Calculated properties

Hf8C4N (R-3m), O substituting for C (site 1 of 2), 1 in 8; AM05; electronic density of states near the Fermi level (within about 0.4 eV): 0.358 states/eV per atom
layered lithium niobite, substitutional iridium impurity at the lithium site (Ir_Li), x_Ir = 25%; PBEsol (remark: doubtful: the moment doesn't fit the electron count, so bands are partly filled on this k-mesh); total magnetization of the cell: 1.787 μB; largest atomic spin magnetic moment: 1.582 μB
ZrFe4Si2 (P42/mnm); HISS; electronic density of states near the Fermi level (within about 0.4 eV): 0.332 states/eV per atom; spin polarisation in the vicinity of the Fermi level: -21.49 %; largest atomic spin magnetic moment: 3.089 μB
tetragonal Zr₃Se₂ (I4/mmm, tetragonal); PET-MAD-S 1.6 (machine-learned potential) (remark: without LO-TO splitting); highest phonon wavenumber at q = 0 (without LO–TO splitting): 215 1/cm
Au2Ga2Sb (P63/mmc), neutral Sb vacancy, 30-atom cell, from the pure elements; r2SCAN; formation enthalpy: 0.52 eV
tetragonal Ca₂CuAgCoO₂S₂ (I4̄m2, tetragonal); BEEF-vdW; magnetic moment: 0.19 μ_B/atom
IrPd2Te6 (P-31m), (10-10) surface, 18.5 Å film; MACE-MPA-0 (machine-learned potential); E_surf: 0.48 J/m2
tetragonal Hf₂RuRh (P4/mmm, tetragonal), (110) slab, film thickness 4.5 Å; BLYP; electronic density of states near the Fermi level (within about 0.2 eV): 0.688 states/eV per atom